CaIn2SrCl6 (R3); MS2; calculated bandgap energy: 3.9 eV
ordered NbSnS3.5Se0.5 (P3m1, trigonal), at 1 GPa; v2-sregTM; calculated bandgap energy: 0.0 eV
HfZr2PdNi3Sb4 (Pm, monoclinic); HSE06; calculated bandgap energy: 0.0 eV
ordered Mg0.5Cd0.5S (P4/mmm, tetragonal), at 12 GPa; r2SCAN; calculated bandgap energy: 0.7 eV
ordered Sn0.8Ge0.2S0.8Se1.2 (P3m1, trigonal), +2.4% uniaxial strain along [0001]; LDA; calculated bandgap energy: 0.0 eV
YbPt5 (Cm), -2% biaxial strain in the (001) plane; HSE06; calculated bandgap energy: 0.0 eV
rhombohedral Sb (R-3m, rhombohedral), +1.5% shear strain between [11-20] and [0001]; optB88-vdW; calculated bandgap energy: 0.0 eV [experiment: unstrained Sb (amorphous): band gap = 0.1 eV]
C6H18Cl4P2Si (P2_1/c, monoclinic), at 0.5 GPa; RS-DDH; calculated bandgap energy: 7.1 eV
GeSSe (P6_3mc, hexagonal); revPBE0; calculated bandgap energy: 1.3 eV
W3Se2Te4 (P-6m2, hexagonal); rSCAN; calculated bandgap energy: 0.4 eV
Sr4As2O (I4mm, tetragonal); B3LYP; calculated bandgap energy: 2.3 eV
TaMn2P2 (I4/mmm, tetragonal), on the lattice of ZrMn2P2; r2SCAN; calculated bandgap energy: 0.0 eV
WC-type RuB, at 4.5 GPa; HSE06; calculated bandgap energy: 0.0 eV
WTa (Cmme, orthorhombic); r2SCAN; calculated bandgap energy: 0.0 eV
BaCuZn2 (Cmcm), +0.75% uniaxial strain along [100]; LDA; calculated bandgap energy: 0.0 eV
LiNbO2 (P6_3/mmc, hexagonal), -3.6% uniaxial strain along [11-20]; PBEsol+DMFT; calculated bandgap energy: 1.6 eV
Mo3Au5 (Cmmm), at 6 GPa; HSE06; calculated bandgap energy: 0.0 eV
In5GaP6 (C2/m, monoclinic); r2SCAN; calculated bandgap energy: 0.0 eV
MnFe5Ga4 (P4/mmm, tetragonal), +2.25% shear strain between [100] and [001]; HSE06 (remark: doubtful: it relaxed to a cell whose proportions differ from the given one's by over 8%); calculated bandgap energy: 0.0 eV
ordered PbSnSe0.5Te1.5 (C2/m, monoclinic); vdW-DF3-opt1; calculated bandgap energy: 0.2 eV
Mg2GeO4 (Cmc2_1, orthorhombic); HSE06; calculated bandgap energy: 5.3 eV [experiment: Mg2GeO4 (spinel, Fd-3m): optical gap = 5.1 eV (film, spectroscopic ellipsometry)]
Cu2CdSnSeTe3 (Cm); HSE06; calculated bandgap energy: 0.6 eV
TiNBr (R-3m, rhombohedral), +0.75% biaxial strain in the (0001) plane; HSE06+D3(BJ); calculated bandgap energy: 1.5 eV
ordered Ta0.1Nb0.9 (P4/mmm, tetragonal), +1% biaxial strain in the (001) plane; r2SCAN; calculated bandgap energy: 0.0 eV
C4F6 (R-3m, rhombohedral); HSE06+D3; calculated bandgap energy: 7.7 eV
ordered In0.2Ga0.8Sb (Imm2, orthorhombic), on the lattice of InAl4Sb5; OFR2; calculated bandgap energy: 0.0 eV
Pb2C (Fm-3m, cubic); r2SCAN; calculated bandgap energy: 0.0 eV
Ag2Se3 (Immm, orthorhombic); PBEsol; calculated bandgap energy: 0.0 eV
Hf2PtNiSi2 (R3m), on the lattice of Ti2PtNiSi2; r2SCAN; calculated bandgap energy: 1.0 eV
ordered In0.5Ga0.5P0.5As0.5 (Pmm2, orthorhombic); HSE06; calculated bandgap energy: 1.1 eV
Y4In2O (P2_1/m, monoclinic); PBEsol; calculated bandgap energy: 0.0 eV
C10H12N2 (P2_1/c, monoclinic), at 1 GPa; evGW@r2SCAN; calculated bandgap energy: 6.8 eV